Simulation summary

When Ti16AlMg7O32 (space group P-43m, no. 215) is calculated with r2SCAN meta-GGA, the maximum on-site magnetic moment is 0.63 Bohr magnetons and the net magnetization is 0.02 T.
When a (109) slab of FeCa8Ge (space group P4/nmm, no. 129) is calculated with r2SCAN meta-GGA, the work function Φ is 3.1 eV.